{"compound": "Li2Rh", "space_group": "Fm-3m, #225", "method": "DFT (r2SCAN)", "theoretical density [g/cm^3]": 4.10, "energy relative to the most stable decomposition products [meV/atom]": 653, "atomisation energy per atom [eV/atom]": 2.37, "DOS(EF) [per eV per atom]": 0.58}
{"compound": "Cu2Ti", "space_group": "I4/mmm, #139", "method": "DFT (r2SCAN)", "theoretical density [g/cm^3]": 7.35, "atomisation energy per atom [eV/atom]": 4.27, "DOS(EF) [per eV per atom]": 0.304}
{"compound": "Ge2Mn6Mo3Ti", "space_group": "P3m1, #156", "method": "DFT (r2SCAN)", "theoretical density [g/cm^3]": 8.27, "energy relative to the most stable decomposition products [meV/atom]": 120, "atomisation energy per atom [eV/atom]": 4.14, "DOS(EF) [per eV per atom]": 0.95}
{"compound": "AlFe3Li4Mn8O16", "space_group": "Pmmm, #47", "method": "r²SCAN+U", "theoretical density [g/cm^3]": 4.84, "energy relative to the most stable decomposition products [meV/atom]": 40, "DOS(EF) [per eV per atom]": 0.13}
{"compound": "RhAu3Sb2", "space_group": "P21/m", "method": "r²SCAN+rVV10", "theoretical density [g/cm^3]": 13.08, "atomisation energy per atom [eV/atom]": 4.02, "DOS(EF) [per eV per atom]": 0.282}
{"compound": "titanium(IV) selenide", "space_group": "P-31m, #162", "method": "r²SCAN+rVV10", "theoretical density [g/cm^3]": 5.27, "energy relative to the most stable decomposition products [meV/atom]": 142, "atomisation energy per atom [eV/atom]": 4.60, "DOS(EF) [per eV per atom]": 0.07, "observed": "TiSe2 (P-3m1): cohesive energy 4.49 eV per atom (heats of formation); TiSe2 (hexagonal, P-3m1): density 5.26 g/cm³"}
{"compound": "MgSb2SiTe6", "space_group": "Pm, #6", "system": "spin polarization neglected", "method": "r²SCAN+rVV10", "theoretical density [g/cm^3]": 5.48, "atomisation energy per atom [eV/atom]": 2.96, "DOS(EF) [per eV per atom]": 0.057}
{"compound": "FeGaMn2", "space_group": "Imm2, #44", "method": "DFT (r2SCAN)", "theoretical density [g/cm^3]": 7.51, "energy relative to the most stable decomposition products [meV/atom]": 36, "atomisation energy per atom [eV/atom]": 3.61, "DOS(EF) [per eV per atom]": 0.45}
{"compound": "BrCs3FFeI4", "space_group": "Pc, #7", "method": "r²SCAN+U", "theoretical density [g/cm^3]": 4.09}
{"compound": "GdO4Zr", "space_group": "C2/m, #12", "method": "r²SCAN+rVV10", "theoretical density [g/cm^3]": 6.87, "energy relative to the most stable decomposition products [meV/atom]": 70, "atomisation energy per atom [eV/atom]": 7.05}
{"compound": "In3S6Sc", "space_group": "P-31m, #162", "method": "r²SCAN+rVV10", "theoretical density [g/cm^3]": 4.43, "energy relative to the most stable decomposition products [meV/atom]": 69, "atomisation energy per atom [eV/atom]": 4.13}
{"compound": "TiTaMn4", "space_group": "P63mc", "method": "DFT (r2SCAN)", "theoretical density [g/cm^3]": 8.87, "energy relative to the most stable decomposition products [meV/atom]": 26, "atomisation energy per atom [eV/atom]": 4.34, "DOS(EF) [per eV per atom]": 0.72}
{"compound": "BiO5Sr3", "space_group": "P2_1/c, #14", "method": "DFT (r2SCAN)", "theoretical density [g/cm^3]": 6.06, "energy relative to the most stable decomposition products [meV/atom]": 9, "atomisation energy per atom [eV/atom]": 4.87}
{"compound": "B2GaSc2", "space_group": "P4/mbm, #127", "method": "DFT (r2SCAN)", "theoretical density [g/cm^3]": 4.54, "energy relative to the most stable decomposition products [meV/atom]": 221, "atomisation energy per atom [eV/atom]": 5.25, "DOS(EF) [per eV per atom]": 0.35}
{"compound": "AgNiO5Y2", "space_group": "Pbcm, #57", "method": "r²SCAN+U", "theoretical density [g/cm^3]": 5.40, "energy relative to the most stable decomposition products [meV/atom]": 169}
{"compound": "CoF6Sb", "space_group": "P-1, #2", "method": "r²SCAN+U+rVV10", "theoretical density [g/cm^3]": 4.64, "energy relative to the most stable decomposition products [meV/atom]": 43}